{"compound": "reaction Mo((CH3)3CN)2(N(CH3)2)2* → Mo(CH3C(CH2)(CH3)N)((CH3)3CN)(N(CH3)2)2* + H* on Mo/N-terminated β-Mo2N(001)", "method": "rev-vdW-DF2", "remark": "the program warned about an electronic state", "C-H bond length in the transition state (breaking bond) [Å]": 1.55, "imaginary frequency of the transition state (magnitude, rigid slab) [1/cm]": 1012, "total net Bader charge of the adsorbed species in the TS geometry [e]": -1.69, "ΔE_ZPE‡ for the forward reaction [eV]": -0.16}
{"compound": "bare (111) face of copper", "system": "bis(ethylcyclopentadienyl)ruthenium adsorbed on a full inhibitor layer of 3-hexyne (bound by hexyne → C6H9* + ½ H2; 2.7 per nm²), surface cell area 1.48 nm²", "method": "optB88-vdW//r2SCAN+rVV10", "remark": "not checked against measurements", "molecular ΔE_ads (negative for binding) [eV]": -0.80}
{"compound": "4H-SiC", "system": "substitutional Bi on the C site, 4H, hexagonal carbon site, +1 charge state, defect density 1e20 cm⁻³, electron-phonon scattering neglected, isotropic average", "method": "HSE06 (partly with r2SCAN force constants) + T-matrix and Boltzmann transport", "remark": "the same calculation in r2SCAN missed its lab check on dopants that give free carriers; from a small supercell, whose images affect the defect strongly", "lattice thermal conductivity at room temperature with defect scattering from the mass difference only [W/m-K]": 133}
{"compound": "corundum (Al2O3)", "system": "substitutional As on the Al site, charge state -2, off-center As, phonon-carrier scattering neglected, directionally averaged", "method": "PBEsol (partly with r2SCAN force constants) + T-matrix and Boltzmann transport", "remark": "the same calculation in r2SCAN missed its lab check on dopants that give free carriers; the defect's scattering is probably a little low", "defect concentration giving ΔκL/κL,0 = −10% at room temperature [cm^-3]": 1.5e+19, "defect concentration giving ΔκL/κL,0 = −50% at room temperature [cm^-3]": 2.3e+20}
{"compound": "substitutional O on the Se site in freestanding 1T-SnSe2 monolayer", "method": "r2SCAN+rVV10", "remark": "the carrier is lower when delocalised; such values missed their lab check", "(0/2+) defect level above the top of the valence band [eV]": -0.51, "(0/2+) defect level below the bottom of the conduction band [eV]": 1.61, "(+2/0) charge transition level relative to the vacuum level [eV]": -6.85}
{"compound": "β-Ga2O3", "space_group": "C2/m, no. 12", "system": "vacancy-mediated Zn diffusion on the Ga sublattice, path: the lowest for long-range travel along one line, charge -4", "method": "r2SCAN meta-GGA", "remark": "the pair may not be bound; not checked against measurements", "migration barrier [eV]": 2.09}
{"compound": "(0001)-oriented AlN (uppermost Al sites ¾ NH2, ¼ NH3) with N-bound MoF5 left by HF elimination between MoF6 and a surface N-H group", "system": "reaction MoF5* + H2 → MoHF4* + HF, surface cell area 1.00 nm²", "method": "r2SCAN+rVV10", "remark": "not checked against measurements; the polar slab has an unscreened field; the precursor's own reaction is doubtful; the reference surface relaxed to a lower form", "ΔEr for non-interacting reactants going to non-interacting products [eV]": 1.06}
{"compound": "Ge (Fd-3m) with P on 1.56% of the Ge sites (6.8×10²⁰ cm⁻³)", "system": "periodic array of neutral dopants, at the undoped r2SCAN lattice, no spin-orbit coupling, conduction band edge taken at L", "method": "r2SCAN meta-GGA", "remark": "the same calculation in HSE06 missed its lab check", "BM shift (undoped host, RBA, same electron density n) [eV]": 0.504, "optical effective mass m*_opt from rigidly filling the undoped host's conduction band with as many electrons [m_e]": 0.167, "unscreened plasma energy of the undoped host in the rigid-band approximation at the same electron concentration [eV]": 2.37}